Q: What does DFT-r2SCAN give for full-Heusler Co2FeGe (ε_biax = +2% in the (001) plane, all other strains zero)?
A: The average DOS within approximately ±0.2 eV of the Fermi level is 0.157 states/eV per atom, the average band velocity magnitude at EF is 9.696 10⁵ m/s, the spin polarization P close to the Fermi level is 99.24 %, the largest single-site spin moment (m_max) is 3.119 Bohr magnetons, the ΔE vs. the undeformed cell is 12.46 meV/atom and the mean biaxial stress (tension positive) is 8.354 GPa.

Q: What does DFT (LDA) give for In2Ru3B2 [Cmmm]?
A: The average DOS within approximately ±0.2 eV of the Fermi level is 0.576 states/eV per atom.

Q: What does LAK give for Al3Co4Ti [I4/mmm] (9 GPa)?
A: The average DOS within approximately ±0.2 eV of the Fermi level is 0.465 states/eV per atom, the spin polarization P close to the Fermi level is 69.20 % and the largest single-site spin moment (m_max) is 0.548 Bohr magnetons.

Q: What does WC give for Ni3B2 [P4/mbm] (at 6 GPa)?
A: The average DOS within approximately ±0.2 eV of the Fermi level is 0.635 states/eV per atom.

Task: estimate the DFT-PBEsol result for Mn2ScGe4 [I4/mmm].
Answer: average DOS within approximately ±0.2 eV of the Fermi level 0.583 states/eV per atom, spin polarization P close to the Fermi level 8.91 % and largest single-site spin moment (m_max) 2.669 Bohr magnetons

Q: What does MS-PBEl give for Fe5ZrSc4 [P4/mmm]?
A: The average DOS within approximately ±0.2 eV of the Fermi level is 0.921 states/eV per atom, the spin polarization P close to the Fermi level is -31.82 % and the largest single-site spin moment (m_max) is 1.063 Bohr magnetons.

Q: What does PBEsol+SOC give for C40 TaSi2 [P6422] (biaxial ε∥ = +1.5%, (0001) plane)?
A: The average DOS within approximately ±0.2 eV of the Fermi level is 0.344 states/eV per atom.

Q: What does mBEEF give for ZnCrO2 [R-3m]?
A: The average DOS within approximately ±0.2 eV of the Fermi level is 0.362 states/eV per atom, the average band velocity magnitude at EF is 3.099 10⁵ m/s, the spin polarization P close to the Fermi level is 54.58 % and the largest single-site spin moment (m_max) is 2.866 Bohr magnetons.

Task: estimate the MS2 result for AgFr2Cl6 [Fm-3m] (6 GPa).
Answer: average DOS within approximately ±0.2 eV of the Fermi level 0.318 states/eV per atom

Q: What does DFT-PBEsol give for Ga5Ni2Ba [Immm]?
A: The average DOS within approximately ±0.2 eV of the Fermi level is 0.324 states/eV per atom, the polycrystalline shear modulus in the Voigt-Reuss-Hill approximation is 48.57 GPa, the Hill-averaged Young's modulus is 119.6 GPa, the Poisson's ratio from the Hill-averaged bulk and shear moduli is 0.232, the longitudinal sound velocity vl (polycrystalline) is 4.428 km s⁻¹ and the polycrystalline shear wave velocity is 2.617 km s⁻¹.

Task: estimate the TPSS result for VAu3 [Pm-3m] (on the lattice of VRh3).
Answer: average DOS within approximately ±0.2 eV of the Fermi level 0.780 states/eV per atom, average band velocity magnitude at EF 2.738 10⁵ m/s, spin polarization P close to the Fermi level 23.11 % and largest single-site spin moment (m_max) 2.440 Bohr magnetons

Task: estimate the SCAN result for Mo2HfSe2Te4 [P3m1] (with the lattice vectors of TiMo2Se2Te4).
Answer: average DOS within approximately ±0.2 eV of the Fermi level 0.234 states/eV per atom